1. GaPtRh₄ (Cmmm): r²SCAN avg. Bader charge (Rh) -0.06 e, avg. Bader charge (Pt) -0.56 e, avg. Bader charge (Ga) 0.79 e
2. Ga₃MnSc₂ (Fmmm): r²SCAN avg. Bader charge (Sc) 1.44 e, avg. Bader charge (Mn) -0.21 e, avg. Bader charge (Ga) -0.89 e
3. Ga₂Ba₃Sb₄ (C2/m): r2SCAN+rVV10 avg. Bader charge (Ba) 1.30 e, avg. Bader charge (Ga) 0.20 e, avg. Bader charge (Sb) -1.07 e
4. MgNiRh4Ga2 (P4/mmm): r²SCAN avg. Bader charge (Mg) 1.61 e, avg. Bader charge (Ni) 0.30 e, avg. Bader charge (Rh) -0.74 e, avg. Bader charge (Ga) 0.52 e
5. Pt₄V (I4/m): r²SCAN avg. Bader charge (V) 1.43 e, avg. Bader charge (Pt) -0.36 e
6. AuPt₂Y (I4/mmm): r²SCAN avg. Bader charge (Y) 1.81 e, avg. Bader charge (Pt) -0.69 e, avg. Bader charge (Au) -0.44 e
7. RbKPtSe2 (Imm2): r2SCAN+rVV10 avg. Bader charge (Rb) 0.77 e, avg. Bader charge (K) 0.80 e, avg. Bader charge (Pt) -0.16 e, avg. Bader charge (Se) -0.71 e
8. C₁₂H₁₀CuN₆S₂ (C2/c): r2SCAN+rVV10 avg. Bader charge (Cu) 1.16 e, avg. Bader charge (C) 0.35 e, avg. Bader charge (N) -1.34 e, avg. Bader charge (H) 0.23 e, avg. Bader charge (S) 0.19 e
9. AlGa₅ (I4/mcm): r²SCAN avg. Bader charge (Ga) -0.16 e, avg. Bader charge (Al) 0.79 e
10. ordered Cs₁.₅Na₀.₅Sb (C2/c): r2SCAN+rVV10 avg. Bader charge (Cs) 0.65 e, avg. Bader charge (Na) 0.78 e, avg. Bader charge (Sb) -1.36 e
11. HgMgI₃ (C2/m): r2SCAN+rVV10 avg. Bader charge (Mg) 1.68 e, avg. Bader charge (Hg) 0.31 e, avg. Bader charge (I) -0.66 e
12. NpPdNa₂O₆ (R3̄): r²SCAN avg. Bader charge (Na) 0.89 e, avg. Bader charge (Pd) 1.58 e, avg. Bader charge (Np) 2.78 e, avg. Bader charge (O) -1.02 e
13. Pt₂Pd₂Rh (R3̄m): r²SCAN avg. Bader charge (Rh) 0.21 e, avg. Bader charge (Pd) 0.03 e, avg. Bader charge (Pt) -0.14 e
14. BBr₃ (boron tribromide) (P6₃/m): r2SCAN+rVV10 avg. Bader charge (B) 1.73 e, avg. Bader charge (Br) -0.58 e
15. ZnIrGe₂ (Cmcm): r²SCAN avg. Bader charge (Ir) -1.11 e, avg. Bader charge (Zn) 0.55 e, avg. Bader charge (Ge) 0.28 e
16. MnPb₄Sb₃O₁₃ (Cm): r2SCAN+U avg. Bader charge (Pb) 1.39 e, avg. Bader charge (Mn) 1.90 e, avg. Bader charge (Sb) 3.08 e, avg. Bader charge (O) -1.29 e
17. Sc3Co2NiSn3 (P-62m): r²SCAN avg. Bader charge (Sc) 1.49 e, avg. Bader charge (Co) -1.09 e, avg. Bader charge (Ni) -0.81 e, avg. Bader charge (Sn) -0.50 e
18. ThCu₂K₂Se₄ (C2/m): r2SCAN+rVV10 avg. Bader charge (K) 0.80 e, avg. Bader charge (Cu) 0.34 e, avg. Bader charge (Th) 2.18 e, avg. Bader charge (Se) -1.11 e
19. YLa₃K₄S₈ (R3̄m): r2SCAN+rVV10 avg. Bader charge (K) 0.81 e, avg. Bader charge (La) 1.92 e, avg. Bader charge (Y) 2.05 e, avg. Bader charge (S) -1.38 e
20. Hg2Ga2I7 (P1): r2SCAN+rVV10 avg. Bader charge (Hg) 0.20 e, avg. Bader charge (Ga) 1.02 e, avg. Bader charge (I) -0.35 e
21. ZnLa₂CaN (P4/mmm): r2SCAN+rVV10 avg. Bader charge (Ca) 1.27 e, avg. Bader charge (La) 1.23 e, avg. Bader charge (Zn) -1.85 e, avg. Bader charge (N) -1.89 e
22. PtLaRbO₃ (C2/m): r²SCAN avg. Bader charge (Rb) 0.82 e, avg. Bader charge (La) 2.10 e, avg. Bader charge (Pt) 0.73 e, avg. Bader charge (O) -1.22 e
23. KMgP3O9 (R3): r²SCAN avg. Bader charge (K) 0.91 e, avg. Bader charge (Mg) 1.79 e, avg. Bader charge (P) 3.87 e, avg. Bader charge (O) -1.59 e
24. melilite-type ZnBa₂Ge₂O₇: r²SCAN avg. Bader charge (Ba) 1.65 e, avg. Bader charge (Zn) 1.33 e, avg. Bader charge (Ge) 2.40 e, avg. Bader charge (O) -1.35 e
25. GaLa₃N (Imma): r2SCAN+rVV10 avg. Bader charge (La) 1.25 e, avg. Bader charge (Ga) -1.89 e, avg. Bader charge (N) -1.85 e
26. Pd₁₅Mg₄Sc (P4/mmm): r²SCAN avg. Bader charge (Sc) 1.67 e, avg. Bader charge (Mg) 1.62 e, avg. Bader charge (Pd) -0.54 e
27. Pa₂AgLiO₆ (R3): r²SCAN avg. Bader charge (Li) 0.91 e, avg. Bader charge (Ag) 0.63 e, avg. Bader charge (Pa) 2.98 e, avg. Bader charge (O) -1.25 e
28. ThCe₂Na₃S₆ (C2/m): r²SCAN avg. Bader charge (Na) 0.87 e, avg. Bader charge (Ce) 1.78 e, avg. Bader charge (Th) 2.28 e, avg. Bader charge (S) -1.41 e
29. Pt₂CaSi₄ (Pnma): r²SCAN avg. Bader charge (Ca) 1.34 e, avg. Bader charge (Pt) -1.72 e, avg. Bader charge (Si) 0.53 e
30. CaSr₂Br₆ (P4₂/mnm): r2SCAN+rVV10 avg. Bader charge (Sr) 1.60 e, avg. Bader charge (Ca) 1.58 e, avg. Bader charge (Br) -0.80 e
31. Pu₃ZnRb₂O₁₂ (P1̄): r2SCAN+U avg. Bader charge (Rb) 0.93 e, avg. Bader charge (Zn) 1.48 e, avg. Bader charge (Pu) 2.77 e, avg. Bader charge (O) -0.97 e
32. V₃N₂ (R3̄c): r²SCAN avg. Bader charge (V) 1.15 e, avg. Bader charge (N) -1.73 e